Calculations on ZrCrN2 (space group P4/mmm) (+1.5% biaxial strain in the (001) plane) with r2SCAN yield a net magnetization of 0.81 μB per atom.
With PBE, we obtain for Y<sub>3</sub>InGa<sub>3</sub>AlN<sub>8</sub> (space group #6) (under uniaxial strain of +1% in the [001] direction) a CBM effective mass of 0.22 mₑ.
With LDA, we obtain for Co<sub>4</sub>GeSi<sub>3</sub> (space group #4) (under uniaxial strain of +1.2% in the [010] direction) a density of electronic states g(E) within roughly 0.4 eV on either side of the Fermi level of 0.597 states/eV per atom.
With HSEsol, we obtain for Ge3Si5 (space group P3m1) a calculated smallest valence-to-conduction band gap at the same k-point of 1.171 eV.
With PBE+D3(BJ), we obtain for Br<sub>2</sub>Cl<sub>3</sub>F<sub>3</sub> (space group #8) ((001) plane strained biaxially by +2.25%) a reciprocal of the direction-averaged inverse hole effective mass of 3.545 mₑ, an elastic strain energy of 0.441 meV per atom and an average in-plane normal stress (+ tensile, − compressive) of 0.292 GPa.
With PBE+D3(BJ), we obtain for WNbO<sub>4</sub> (space group #187) ((0001) plane strained biaxially by -3%) a length of lattice vector a of 2.805 Å, a lattice parameter c of 9.981 Å, a theoretical density of 8.318 g/cm^3, a mean nearest-neighbour distance of 2.034 Å, a d<sub>min</sub>(W–first shell) of 2.036 Å and a largest W–ligand distance in the first coordination shell of 2.036 Å.
With MACE-MPA-0 (machine-learned potential), we obtain for Ag<sub>2</sub>Sb<sub>2</sub>S<sub>3</sub>Te<sub>3</sub> (space group #8) (remark: doubtful: it relaxed to a cell whose proportions differ from the given one's by over 8%) a volume of 31.2 Å³/atom.
With PET-MAD-S 1.6+D3(BJ) (machine-learned potential), we obtain for Ga<sub>4</sub>AlAs<sub>5</sub> (space group #8) (under uniaxial strain of +2% in the [010] direction) a volume of 22.7 Å³/atom.